| compound | symmetry | functional | result |
|---|---|---|---|
| Ba1 Fe1 Si3 | I4mm, tetragonal | DFT-PBEsol | lowest Γ-point phonon frequency excluding acoustic modes (imaginary reported as negative) 141.1 1/cm |
| Al2 Mg1 Se4 | R-3m, rhombohedral | rVV10 | electron effective mass m* 0.16 m₀ |